HSE06 gives interstitial H near the interface of amorphous La2O3 on amorphous HfO2 (1.2 Å into the amorphous La2O3 from interface 1, bonded to 1 O at charge +1, bonded to 3 La at charge -1) (remark: one site in one model; shallow levels aren't counted; includes a wider rearrangement of the stack) a stable defect charge at EF − EV = 0, with EV that of a-La₂O₃ of 1 e and a stable charge state with the Fermi level at the conduction band minimum of a-La₂O₃ of -1 e.
HSE06 gives H interstitial near the amorphous La₂O₃/amorphous SiO₂ interface (z = 5.3 Å into a-La₂O₃ (z = 0 at interface 2), nearest bonded atoms 1 O at q = +1 and 3 La at q = -1) (remark: one site in one model; shallow levels aren't counted) a stable defect charge at EF − EV = 0, with EV that of a-La₂O₃ of 1 e and a stable charge state with the Fermi level at the conduction band minimum of a-La₂O₃ of -1 e.